DFT results

1. MoGeSi in I4mm, (110) surface, 9.2 Å film: r2SCAN surface energy 2.0 J/m²
2. CoFeO₄, ultrathin sheet: LDA density of states within about 0.4 eV of the Fermi level 0.719 states/eV per atom, spin polarisation near the Fermi level -61.11 %, largest spin moment on one atom 1.734 μB
3. HfSn2GeO8 in Immm: MS2 calculated widest gap near the Fermi level 1.824 eV, calculated gap between filled and empty levels 1.824 eV
4. BiInS₃, tin substituting for indium in a sheet, 1 in 7: PBEsol (remark: doubtful) ionization potential 5.2 eV
5. Ag₃Cl₂F in I4/mmm: PBE elastic constant C33 59.79 GPa, elastic constant C44 3.31 GPa, highest zone-centre vibration of the computed cell 261.0 cm⁻¹, Poisson's ratio (Hill average) 0.423, longitudinal speed of sound in a polycrystal 3.006 km/s, transverse speed of sound in a polycrystal 1.096 km/s
6. GeSiW in C2/m, (001) surface plane, 12.1 Å film: PBEsol calculated band gap 0.0 eV
7. ClRe₃S₄ in P1̄: MACE-MPA-0+D3(BJ) (machine-learned potential) formation energy -0.7 eV per atom
8. LiNbO3-type LiO₃Ta, neutral tantalum vacancy, 40-atom cell: WC net spin moment of the cell 5 μB, largest spin moment on one atom 0.945 μB
9. ordered Hf₀.₅Zr₀.₅GeO₄ in P422: MACE-MPA-0 (machine-learned potential) volume 11 Å³ per atom
10. MoPH in P-6m2: PBE lattice constant a 3.037 Å, lattice constant c 8.470 Å, density 6.279 g/cm³, mean distance to the nearest neighbour 2.121 Å, shortest distance between two atoms 1.750 Å
11. In₂O₅P in P1̄, arsenic substituting for oxygen (site 1 of 5), 1 in 20: r2SCAN net spin moment of the cell 1 μB, largest spin moment on one atom 0.339 μB
12. ordered MgTe₀.₂₅Se₀.₇₅ in P4̄3m: PBE volume 29 Å³ per atom